Simulation summary

| Compound | Symmetry | Method | Result |
|---|---|---|---|
| LiMg$_2$Si | Cmcm | PBE | D$_{calc}$ 1.69 g cm⁻³; energy relative to competing phases 103 meV/atom; cohesive energy (E$_{coh}$) 2.37 eV/atom; DOS at E$_F$ 0.31 per eV per atom |
| Gd3BrCl5 | P-3m1 | r2SCAN+rVV10 | D$_{calc}$ 5.07 g cm⁻³; energy relative to competing phases 2 meV/atom; cohesive energy (E$_{coh}$) 4.67 eV/atom |